La2PtAu3 (Pmm2) | r²SCAN | (ρλ)_max (worst transport axis): 19.6 ×10⁻¹⁶ Ω m²
orthorhombic ZrCu3 (Pmmn) | r²SCAN | (ρλ)_max (worst transport axis): 17.3 ×10⁻¹⁶ Ω m²
rhombohedral CaMg2Pd2As2 (R-3m) | r²SCAN | (ρλ)_max (worst transport axis): 30.1 ×10⁻¹⁶ Ω m²
orthorhombic WCr3B4 (Imm2) | r²SCAN | (ρλ)_max (worst transport axis): 29.4 ×10⁻¹⁶ Ω m²
rhombohedral Hf6NS (R-3) | r²SCAN | (ρλ)_max (worst transport axis): 37.3 ×10⁻¹⁶ Ω m²
Pd3AuO6 (Cmmm) | r²SCAN | (ρλ)_max (worst transport axis): 37.6 ×10⁻¹⁶ Ω m²
orthorhombic Ba2CuGeSi2 (Fmmm) | r²SCAN | (ρλ)_max (worst transport axis): 193 ×10⁻¹⁶ Ω m²
Sm5Ga3 (P4/ncc) | r²SCAN | (ρλ)_max (worst transport axis): 47.2 ×10⁻¹⁶ Ω m² | spin polarization of the current: -1 %
Mg2Co12P7 (P-6) | r²SCAN | (ρλ)_max (worst transport axis): 53.8 ×10⁻¹⁶ Ω m² | spin polarization of the current: 57 %
rhombohedral BaLa2Pt9 (R-3m) | r²SCAN | (ρλ)_max (worst transport axis): 32.7 ×10⁻¹⁶ Ω m²
hexagonal RhSn (P6/mmm) | r²SCAN | (ρλ)_max (worst transport axis): 56.0 ×10⁻¹⁶ Ω m²
tetragonal ordered Mg2In0.5Ga0.5 (P4/mmm) | r²SCAN | (ρλ)_max (worst transport axis): 17.4 ×10⁻¹⁶ Ω m²
orthorhombic Mg8Ir2Pd (Immm) | r²SCAN | (ρλ)_max (worst transport axis): 19.4 ×10⁻¹⁶ Ω m²
La4Bi2PN2 (C2/m) | r2SCAN+rVV10 | (ρλ)_max (worst transport axis): 263 ×10⁻¹⁶ Ω m²
orthorhombic Cr2RhB2 (Immm) | r²SCAN | (ρλ)_max (worst transport axis): 24.3 ×10⁻¹⁶ Ω m²
HfVSn4 (I4/mcm) | r²SCAN | (ρλ)_max (worst transport axis): 25.0 ×10⁻¹⁶ Ω m² | spin polarization of the current: -35 %
tetragonal Pd6PtBi (P4/mmm) | r²SCAN | (ρλ)_max (worst transport axis): 12.4 ×10⁻¹⁶ Ω m²
orthorhombic Ni5GaAs2 (Immm) | r²SCAN | (ρλ)_max (worst transport axis): 16.5 ×10⁻¹⁶ Ω m²
orthorhombic Ba3PdP4 (Immm) | r2SCAN+rVV10 | (ρλ)_max (worst transport axis): 385 ×10⁻¹⁶ Ω m²
monoclinic Ag4Sb3Te8 (C2/m) | r2SCAN+rVV10 | (ρλ)_max (worst transport axis): 29.6 ×10⁻¹⁶ Ω m²
tetragonal ScCoRuSi2 (I-4m2) | r²SCAN | (ρλ)_max (worst transport axis): 16.4 ×10⁻¹⁶ Ω m²
monoclinic La4Pd2N (C2/m) | r²SCAN | (ρλ)_max (worst transport axis): 43.7 ×10⁻¹⁶ Ω m²
rhombohedral Co2IrAl4 (R-3m) | r²SCAN | (ρλ)_max (worst transport axis): 28.2 ×10⁻¹⁶ Ω m²
tetragonal CeCuSb2 (P4/nmm) | r²SCAN | (ρλ)_max (worst transport axis): 79.1 ×10⁻¹⁶ Ω m²
tetragonal CaLa4Te5 (I4/mmm) | r2SCAN+rVV10 | (ρλ)_max (worst transport axis): 34.9 ×10⁻¹⁶ Ω m²
hexagonal WRu3 (P-6m2) | r²SCAN | (ρλ)_max (worst transport axis): 6.46 ×10⁻¹⁶ Ω m²
CoPdRhS4 (Imma) | r²SCAN | (ρλ)_max (worst transport axis): 39.8 ×10⁻¹⁶ Ω m²
tetragonal CoCuGe (P4/nmm) | r²SCAN | (ρλ)_max (worst transport axis): 30.3 ×10⁻¹⁶ Ω m²
LaPd2 (P6/mmm) | r²SCAN | (ρλ)_max (worst transport axis): 29.1 ×10⁻¹⁶ Ω m²
trigonal LaY2S3 (P-3m1) | r²SCAN | (ρλ)_max (worst transport axis): 13.0 ×10⁻¹⁶ Ω m²
CaLaMgAg (P4mm) | r²SCAN | (ρλ)_max (worst transport axis): 40.2 ×10⁻¹⁶ Ω m² | spin polarization of the current: -19 %
rhombohedral Li8InO6 (R-3) | r²SCAN | (ρλ)_max (worst transport axis): 34.6 ×10⁻¹⁶ Ω m² | spin polarization of the current: -100 %